Computed values

a Ga vacancy close to the interface between an amorphous HfO₂ layer and the amorphous InGa₃Zn₂O₈ beneath it (3.0 Å into the amorphous InGa3Zn2O8 from interface 1) was studied in HISS (remark: one site in one model; includes a wider rearrangement of the stack; the same calculation in HSE06 missed its lab check), where its transition level above valence band of amorphous InGa3Zn2O8 (0/-3) equals 2.68 eV.
tin substituting for gallium together with added hydrogen near the amorphous Al₂O₃/amorphous InGa₃Zn₂O₈ interface (6.3 Å into the amorphous InGa3Zn2O8 from interface 1) was studied in HISS (remark: one site in one model; a metastable level in HSE06; the same calculation in HSE06 missed its lab check), where its transition level above valence band of amorphous InGa3Zn2O8 (+1/0) equals 2.70 eV.